Computed values

crystal	space group	case	measured	method	remark	result
Ga₄AlP₃Sb₂	R3m	-	-	r²SCAN+SOC	-	volume 23.6 Å³/atom
Sc₂In₂AlN₅	R3m	-	-	HSE06	-	calculated smallest direct gap 3.395 eV
Mg₃Zn₂STe₄	Cm	-	-	vdW-DF3-opt1	-	hole mass (harmonic mean over directions) 0.343 m_e
MnAgZnIn	P4mm	-	-	r²SCAN+SOC	-	largest spin moment on one atom 3.712 μB; largest orbital moment on one atom, in size 0.007 μB
Bi₄Se₄ICl₃	Cm	-	-	rVV10	-	mean electron effective mass 0.33 m_e
Cd₂ZnSeTe₂	P3m1	-	-	PET-OMAD-S (machine-learned potential)	-	bulk modulus 45 GPa
Ta₃Ni	Pm3̄n	-	-	HISS	without LO-TO splitting	highest zone-center phonon frequency 292 cm-1
AuBiOTe	Cmme	under 4.5 GPa	-	PBEsol+D3(BJ)	-	density of states within about 0.2 eV of the Fermi level 0.029 states/eV per atom
Ca2SnO4	I4/mmm	-	Ca2SnO4 (Pbam): band gap 5.05 eV	M06-SX	-	calculated band gap 5.05 eV
CsRbAlInO₄	P2/m	-	-	r2SCAN	-	density 5.968 g/cm³; mean distance to the nearest neighbour 2.253 Å; lattice constant a 5.553 Å; lattice constant b 3.258 Å; lattice constant c 6.812 Å; β of the conventional cell 106.7 °
SiGe	P-3m1	+1.5% biaxial strain in the (0001) plane	-	HSE06	-	calculated smallest direct gap 0.582 eV; energy relative to the unstrained cell 5.822 meV/atom; mean in-plane stress, positive in tension 3.064 GPa
NiAg₂Si	I4̄m2	-	-	PBEsol	-	density 8.920 g/cm³; mean distance to the nearest neighbour 2.690 Å; lattice constant a 3.897 Å; lattice constant c 7.415 Å; mean distance from the Ag site to its 12 nearest neighbours 2.712 Å